Computed values

| compound | system | functional | remark | result |
|---|---|---|---|---|
| substrate-free HfO2 film 6 cation layers thick, cut parallel to the (100) plane of the monoclinic P21/c crystal | bare slab, in-plane cell relaxed, areas from the unrelaxed cell | HSE06 on r²SCAN+rVV10 geometries | not checked against measurements; the k-mesh can miss a band edge | bulk-referenced electron affinity (average of the two surfaces) 3.02 eV |
| substrate-free Hf0.5Zr0.5O2 film with a thickness of 5 cation layers, cut parallel to the (011) plane of the polar Pca21 crystal | polar c axis, layer-by-layer Hf/Zr ordering, no adsorbates | r²SCAN+rVV10 | not checked against measurements; it may have no barrier to the lower form; only metastable; the k-mesh can miss a band edge | electron affinity χ of the positively poled surface, referenced to the bulk conduction band minimum 1.03 eV; E_vac − E_CBM(bulk) at the negative polar face 2.45 eV |
| substrate-free ZrO2 film with a thickness of 6 cation layers, cut parallel to the (100) plane of the polar Pca21 crystal | polar axis along c, 4 H2O adsorbed on each surface per 26 Å² cell | HSE06 on r²SCAN+rVV10 geometries | not checked against measurements; some molecules are loosely bound and turn easily; sensitive to the arrangement of H; the k-mesh can miss a band edge | EEA from the bulk CB edge on the high-vacuum-level side of the film 2.54 eV; electron affinity from the bulk CBM at the surface with the lower vacuum level 0.97 eV |